Computed values

DFT (PBEsol) predicts that adsorbed Cl* on the (111) facet of Ag (metallic silver) [Fm-3m] (Cl* in the middle of the terrace (CN = 1 to terrace Ag), one adsorbate per 8.6 Å step length, non-reconstructed (332) vicinal slab, 13.2 Å terraces, close-packed B-step with a triangular microfacet) (remark: not checked against measurements; on a coarse k-mesh; may be a saddle) has an energy relative to the most stable mid-terrace site of 0.45 eV.